DFT results

Formula	Symmetry	Case	Functional	Result
ordered Si0.5Ge0.5	Cm	arsenic substituting for germanium (As_Ge) (next to 3 Ge and 1 Si), 8.33% arsenic-substituted, -1% equibiaxial strain in (10-10) ∥ cubic {211}	PBEsol	lattice constant a 6.852 Å; unit-cell edge length b 3.892 Å; cell parameter along the c axis 9.521 Å; average bond length at the dopant site (4 nearest neighbors) 2.460 Å; change in cell volume per atom 0.425 %
MoAlB MAB phase	Cmcm	W substituting for Mo, 25% W	r2SCAN	lattice constant a 3.204 Å; unit-cell edge length b 13.96 Å; cell parameter along the c axis 3.098 Å; average bond length at the dopant site (6 nearest neighbors) 2.353 Å; change in cell volume per atom -0.067 %